yttrium scandium aluminum nitride (Y2Sc2AlN5) in Immm by PET-OMAD-S (machine-learned potential) => compression modulus 181 GPa
intermetallic MoCo2NiAl2 in I4mm by SevenNet-l3i5 (machine-learned potential) => compression modulus 199 GPa